First-principles data

RuAlCl6 [R-3m], -2% uniaxial strain parallel to [0001] | HSE06 (remark: not the ground state) | largest spin moment on one atom 0.862 μB